DFT results

pyrite-type GeN2 [#205], (001) in-plane biaxial strain of -1%; PBEsol; hole mass (harmonic mean over directions) 0.504 m_e; energy relative to the unstrained cell 3.448 meV/atom; mean in-plane stress, positive in tension -6.243 GPa
KIrTe2 [#164]; r²SCAN; hole mass (harmonic mean over directions) 1.269 m_e; shear modulus (Hill average) 30.30 GPa; Young's modulus (Hill average) 75.86 GPa; elastic constant C11 117.4 GPa; elastic constant C12 37.81 GPa